Calculated properties

When Sr3Cu2AgAs3 (strontium copper silver arsenide) [R32, no. 155] is calculated with BEEF-vdW, the heat of formation is -0.8 eV atom⁻¹.
When TiAl2 [P21/m] is calculated with DFT-r2SCAN, the electron-phonon interaction constant lambda is 0.467 and the electron mean free path (EMFP) at 300 K is 4.888 nm.